Calculated properties

intermetallic FeCo<sub>4</sub>Pd<sub>6</sub>Cu (Pmm2) by EAM (force field) → elastic Debye temperature 335.1 K
Nb2Ru (I4/mmm) by DFT-PBEsol → elastic Debye temperature 329.9 K